Simulation summary

With PBEsol + transition-state theory with r2SCAN vibrations, we obtain for orthorhombic Cu3Al (No. 59) (exact stoichiometry, axes chosen so that b > a) (remark: the same calculation in r2SCAN missed its lab check on diffusion in compounds; leaves out a mechanism that could be faster; a lower path may exist) an activation energy for net-transport (not tracer) diffusion of Cu along the b axis at 300 °C of 1.88 eV, a log₁₀(Db / cm² s⁻¹) for net Cu transport at 100 °C (non-tracer) of -26.7, a log₁₀(Db / cm² s⁻¹) for net Cu transport at 300 °C (non-tracer) of -17.8 and a log₁₀(Db / cm² s⁻¹) for net Cu transport at 400 °C (non-tracer) of -15.3. Calculations on tetragonal CuAl2 (No. 140) (at stoichiometry) with PBEsol + transition-state theory with r2SCAN vibrations (remark: the same calculation in r2SCAN missed its lab check on diffusion in compounds; a lower path may exist) yield a diffusion activation energy Q of Cu in the c direction at 300 °C (net atomic transport, not tracer) of 1.67 eV, a log10 D_Cu (cm²/s) at 100 °C, ∥ c, net transport, not tracer of -22.8, a log10 D_Cu (cm²/s) at 300 °C, ∥ c, net transport, not tracer of -14.9 and a log10 D_Cu (cm²/s) at 400 °C, ∥ c, net transport, not tracer of -12.8.